DFT results

crystal; space group; system; theory; isomer shift against Ru metal (Ru) [mm/s]; quadrupole coupling (Ru) [mm/s]; field gradient Vzz (Ru) [×10²¹ V/m²]; field gradient's asymmetry (Ru)
Ni4RuAl5; P4/mmm; 99Ru Mössbauer spectrum; r2SCAN; -0.36; 0.43; 5.57; 0.00
Hf3Ru3GeAs2; P-62m, hexagonal; 99Ru Mössbauer parameters; r2SCAN; -0.44; -0.38; -4.87; 0.16
LaRu2SbN; Cmcm, orthorhombic; 99Ru Mössbauer parameters; r2SCAN; -0.43; 0.30; 3.88; 0.37
strontium ruthenium fluoride (SrRuF5); C2/c, monoclinic; 99Ru Mössbauer parameters; r2SCAN; -0.79; -1.29; -16.6; 0.68
sodium calcium ruthenium chloride (Na2CaRuCl8); P2/m, monoclinic; 99Ru Mössbauer parameters; r2SCAN+rVV10; -0.41; 1.41; 18.2; 0.06
barium calcium ruthenium oxide (BaCa2RuO5); Immm, orthorhombic; 99Ru Mössbauer parameters; r2SCAN; -0.24; -0.80; -10.3; 0.39
intermetallic RuRhPd; P4/nmm, tetragonal; 99Ru Mössbauer parameters; r2SCAN; 0.01; -0.10; -1.32; 0.00
PrCu3Ru4O12; Im-3; 99Ru Mössbauer spectrum; r2SCAN; -0.36; 0.28; 3.63; 0.99
barium iron ruthenium phosphide (BaFeRuP2); I-4m2, tetragonal; 99Ru Mössbauer parameters; r2SCAN; -0.29; 0.32; 4.11; 0.00
RbRuAsO6; P312, trigonal; 99Ru Mössbauer parameters; r2SCAN; 0.29; -3.15; -40.6; 0.00
strontium manganese ruthenium oxide (Sr6Mn2RuO12); C2/m, monoclinic; 99Ru Mössbauer parameters; r2SCAN; 0.06; 0.04; 0.49; 0.15
intermetallic VRuRhIr; Pmmm, orthorhombic; 99Ru Mössbauer parameters; r2SCAN; -0.02; 0.09; 1.11; 0.89
skutterudite BaRu4Sb12; -; 99Ru Mössbauer parameters; r2SCAN; -0.53; 0.36; 4.67; 0.00
hafnium ruthenium zinc germanide (HfRu4Zn2Ge); P4/mmm, tetragonal; 99Ru Mössbauer parameters; r2SCAN; -0.47; -0.16; -2.09; 0.42
intermetallic La3RuBi; Pnma, orthorhombic; 99Ru Mössbauer parameters; r2SCAN+rVV10; 0.33; 0.85; 11.0; 0.67
aluminum ruthenium fluoride (AlRuF6); R-3, rhombohedral; 99Ru Mössbauer parameters; r2SCAN; -0.80; 1.57; 20.3; 0.00
MgRuNbO6; P42nm; 99Ru Mössbauer spectrum; r2SCAN; 0.06; 0.12; 1.53; 0.76
Cs2Ru(NO)(C2O4)Cl3; P-1; 99Ru Mössbauer spectrum; r2SCAN; -0.29; 0.26; 3.31; 0.64
manganese ruthenium silicide (MnRuSi); Pnma, orthorhombic; 99Ru Mössbauer parameters; r2SCAN; -0.21; 0.22; 2.88; 0.71
RuPt; R-3m; 99Ru Mössbauer spectrum; r2SCAN; -0.06; 0.10; 1.27; 0.00
zirconium ruthenium antimonide (Zr5RuSb2); I4/mcm, tetragonal; 99Ru Mössbauer parameters; r2SCAN; 0.22; -0.49; -6.28; 0.00
sodium thallium ruthenium fluoride (NaTlRuF6); P312, trigonal; 99Ru Mössbauer parameters; r2SCAN; -0.34; 1.95; 25.1; 0.08
zirconium ruthenium silicide (ZrRu2Si2); I4/mmm, tetragonal; 99Ru Mössbauer parameters; r2SCAN; -0.25; 0.44; 5.66; 0.00
calcium zinc ruthenium oxide (Ca2ZnRuO6); C2/m, monoclinic; 99Ru Mössbauer parameters; r2SCAN; 0.29; -0.23; -3.03; 0.29